Computed values

orthorhombic AgAl$_3$CuPt (space group Pmm2, no. 25), neutral point defect Pt$_\text{Ag}$, 24-atom host supercell, chemical potentials taken from the elemental phases by DFT-PBEsol -> formation energy -0.85 eV
monoclinic In$_5$Te$_8$Zn (space group C2, no. 5), neutral point defect V$_\text{Te}$ (site 2 of 4), supercell of 28 atoms by DFT-PBEsol -> electronic density of states near the Fermi level (within about 0.4 eV) 0.097 states/eV per atom
rhombohedral Al$_4$CoIr$_2$ (space group R-3m, no. 166), (0001) face, 19.9 Å thick film by SevenNet-l3i5 (machine-learned potential) -> surface energy γ 1.14 J m⁻²
rhombohedral Cd$_3$O$_{12}$Sn$_3$W (space group R3, no. 146), neutral point defect O$_\text{i}$, 38-atom host supercell, chemical potentials taken from the elemental phases by r2SCAN+D3(BJ) -> formation energy 1.00 eV
cubic RhRuVZn (space group F-43m, no. 216), (110) face, 4.2 Å thick film by DFT-HSE06 (remark: doubtful) -> electronic density of states near the Fermi level (within about 0.2 eV) 0.444 states/eV per atom
tetragonal FPRuSr (space group P4/nmm, no. 129), (100) face, 8.0 Å thick film by vdW-DF3-opt1 -> computed E$_{gap}$ 0.00 eV
Cd2P3I (space group C2/c), (010) surface, 4.6 Å film by DFT-PBEsol -> surface energy γ 0.74 J m⁻²
tetragonal BaGe$_4$Pd$_4$ (space group I4/m, no. 87), (001) face, 7.2 Å thick film by SCAN+rVV10 (remark: doubtful: it includes the strain energy of another functional's geometry) -> surface energy γ 0.97 J m⁻²
tetragonal Pt$_2$Ru (space group I4/mmm, no. 139), (001) face, 17.5 Å thick film by DFT-r2SCAN -> electronic density of states near the Fermi level (within about 0.2 eV) 1.262 states/eV per atom
rhombohedral HfMgO$_6$Sc$_2$ (space group R3, no. 146), point defect Nb$_\text{Hf}$, 1 out of 4 by DFT-r2SCAN -> a 5.314 angstrom, lattice constant c 14.14 angstrom, ⟨d⟩ from the doped site to its 6 NNs 2.064 angstrom, change in average atomic volume -0.345 %
monoclinic In$_3$Pt$_2$Y$_2$ (space group C2/m, no. 12), (001) face, 20.3 Å thick film by DFT-r2SCAN -> workfunction 4.07 eV
Rh4Co5 (space group I4/mmm) by MS1 (remark: doubtful: it includes the strain energy of another functional's geometry) -> heat of formation -0.04 eV atom⁻¹
tetragonal ordered BaSe$_{0.75}$Te$_{0.25}$ (space group I4/mmm, no. 139) by GLLB-SC -> hole effective mass (harmonic mean over directions) 0.536 m_0
hexagonal NiSn$_3$ (space group P6$_3$/m, no. 176), (0001) face, 4.0 Å thick film by DFT-r2SCAN -> mean distance to the closest neighbouring atom 2.574 angstrom, slab thickness between the outermost nuclei 1.981 angstrom, shortest interatomic distance 2.574 angstrom
NiAl2 (space group Immm), (100) surface, 4.7 Å film by DFT-HSE06 -> electronic density of states near the Fermi level (within about 0.2 eV) 0.200 states/eV per atom
tetragonal Rh$_4$Si$_2$Y (space group P4$_2$/mnm, no. 136), neutral point defect V$_\text{Y}$, supercell of 28 atoms by DFT (LDA) -> electronic density of states near the Fermi level (within about 0.4 eV) 0.763 states/eV per atom